Calculations on a neutral native Si interstitial (Si_i) in Ca2Pd4Ge3Si (P-4m2, #115) (30-atom supercell, elemental reference states) with GGA-PBEsol (remark: doubtful) yield a ΔEf of 1.50 eV.
Calculations on a neutral Ag vacancy (VAg) (site 4 of 4) in Ag9Ga2Sn (P4/mmm, #123) (24-atom supercell, elemental reference states) with DFT-LDA (remark: doubtful: it includes the strain energy of another functional's geometry) yield a ΔEf of 0.94 eV.
With r²SCAN+SOC, we obtain for a neutral Ga vacancy in ZrAuGa2 (P4/mmm) (32-atom cell, from the pure elements) a ΔEf of 1.44 eV.
With r²SCAN+D3(BJ), we obtain for a neutral Se vacancy (VSe) (site 4 of 4) in In8Te3Se4S (P3m1, #156) (48-atom supercell, elemental reference states) a ΔEf of 2.87 eV.
With GGA-PBEsol, we obtain for a neutral S vacancy (VS) (site 3 of 8) in HgZn7S8 (Cm, #8) (32-atom supercell, elemental reference states) a ΔEf of 3.70 eV.
Calculations on neutral C at an interstitial site (C_i) in La2Zn5Al3 (P-4m2, #115) (30-atom supercell, elemental reference states) with PET-MAD-S 1.6 (machine-learned potential) yield a ΔEf of 0.97 eV.
Calculations on a neutral Ti vacancy in BaCa2Ti2H14 (I4/mmm) (38-atom cell, from the pure elements) with PET-OMat-S (machine-learned potential) yield a ΔEf of 4.76 eV.
Calculations on a neutral Zn vacancy (VZn) (site 2 of 6) in Zn6SeTe5 (Pm, #6) (24-atom supercell, elemental reference states) with optPBE-vdW (remark: doubtful: it includes the strain energy of another functional's geometry) yield a ΔEf of 2.07 eV.
With DFT-LDA, we obtain for a neutral Ga vacancy in InGaAl2N4 (Amm2) (32-atom cell, from the pure elements) (remark: doubtful: it includes the strain energy of another functional's geometry) a ΔEf of 7.36 eV.
With GGA-PBEsol, we obtain for neutral O at an interstitial site (O_i) in Ca2Ag3Ga4Al (P-4m2, #115) (30-atom supercell, elemental reference states) a ΔEf of -3.07 eV.
Calculations on neutral antisite Ag on the Li sublattice (AgLi) in LiIr2AgO6 (R3, #146) (40-atom supercell, elemental reference states) with PET-MAD-S 1.6 (machine-learned potential) yield a ΔEf of 3.66 eV.
With vdW-DF2, we obtain for a neutral Mg vacancy (VMg) in MgGa2 (Fd-3m, #227) (48-atom supercell, Ga-rich conditions) a ΔEf of 0.24 eV.
Calculations on a neutral H interstitial in HfAgZn (I4mm) (27-atom cell, from the pure elements) with r²SCAN (remark: doubtful: it includes the strain energy of another functional's geometry) yield a ΔEf of -0.24 eV.
Calculations on a neutral Ge interstitial in NaInGe (F-43m) (24-atom cell, from the pure elements) with r²SCAN+SOC yield a ΔEf of 2.29 eV.
With MACE-MPA-0 (machine-learned potential), we obtain for a neutral Ti vacancy (VTi) (site 1 of 3) in Zr3Ta2Ti3Si8 (Pm, #6) (32-atom supercell, elemental reference states) a ΔEf of 2.73 eV.
With PET-OMAD-S (machine-learned potential), we obtain for neutral antisite Ag on the Ru sublattice (AgRu) in RuAgSn4 (Fmmm, #69) (24-atom supercell, elemental reference states) a ΔEf of 1.02 eV.
Calculations on neutral antisite Mn on the Al sublattice (MnAl) in MnRuFeAl (R3m, #160) (32-atom supercell, elemental reference states) with MACE-MPA-0 (machine-learned potential) yield a ΔEf of 1.23 eV.
With r²SCAN, we obtain for a neutral N vacancy (VN) in OsCd2C6N6 (P-31m, #162) (30-atom supercell, elemental reference states) a ΔEf of 4.58 eV.
Calculations on a neutral Pt vacancy (site 2 of 2) in Ru5Pt3 (Cmm2) (32-atom cell, Ru-rich) with optB88-vdW (remark: doubtful: it includes the strain energy of another functional's geometry) yield a ΔEf of 1.29 eV.
Calculations on a neutral Al vacancy (VAl) (site 3 of 3) in Ba2GaAl4Si3 (P-4m2, #115) (40-atom supercell, elemental reference states) with DFT-LDA (remark: doubtful: it includes the strain energy of another functional's geometry) yield a ΔEf of 0.91 eV.
Calculations on neutral He at an interstitial site (He_i) in Sc3Ir2Cu (Cmmm, #65) (24-atom supercell, elemental reference states) with r²SCAN yield a ΔEf of 2.50 eV.
With r²SCAN, we obtain for neutral antisite Sn on the Te sublattice (SnTe) (site 2 of 3) in Sn4GeTe5 (C2/m, #12) (30-atom supercell, elemental reference states) (remark: doubtful: the cells may differ in a second way, such as a distortion that only some of them made, so their differences needn't come from the stated change) a ΔEf of 1.17 eV.
Calculations on a neutral Nb vacancy (site 4 of 5) in Nb5WC2N4 (P3m1) (48-atom cell, from the pure elements) with r²SCAN yield a ΔEf of 4.02 eV.
With r²SCAN-L, we obtain for neutral antisite Sc on the Ag sublattice (ScAg) in ScAgZn2 (Fm-3m, #225) (32-atom supercell, elemental reference states) (remark: doubtful: it includes the strain energy of another functional's geometry) a ΔEf of -0.06 eV.